CsWAsO6 (P312)
functional: r²SCAN
atomic volume: 16.7 Å^3/atom

β-NaFeO2-type zinc germanium nitride
functional: r²SCAN
conduction-band effective mass: 0.21 m_e

Cd3PI3 (Pm)
functional: r²SCAN+rVV10
atomic volume: 35.4 Å^3/atom

ScPO4 (Cmcm)
functional: r²SCAN
mass per unit volume: 3.29 g/cm^3
energy relative to competing phases: 60 meV per atom
E_coh per atom: 6.22 eV per atom
measured: ScPO4 (pretulite, I41/amd): density = 3.71 g/cm³ (calculated from X-ray cell)

zirconium silicon selenide (ZrSiSe) (P4/nmm)
functional: GGA-PBEsol
total magnetic moment per atom: 0.00 μB per atom

ThAu2Pb (Fm-3m)
functional: GGA-PBEsol
electron-phonon-coupling-weighted log-average phonon energy: 5.7 meV
clean-limit London penetration depth: 45 nm
ξ_clean: 6436 nm
product λ⟨ω²⟩ of EPC constant and mean square phonon frequency: 22 meV²

NaScTe2 (R-3m)
functional: r²SCAN+rVV10
formation enthalpy: -1.41 eV per atom

SnTa2Se4 (R-3m)
functional: linear response in PBEsol
electron-phonon coupling constant λ: 1.13

ScI3 (R-3)
functional: r²SCAN
conduction-band effective mass: 2.17 m_e

Mg6Ni16P7 (Fm-3m), compare: mixture
functional: LDA against the same mixture
energy above the competing phase assemblage in the local-density approximation: 2 meV per atom

NaLaCd2O4 (C2/c)
functional: r²SCAN
formation enthalpy: -2.05 eV per atom

Tl3TaO4 (P6_3)
functional: DD-r²SCANH with spin-orbit coupling
calculated energy band gap: 4.00 eV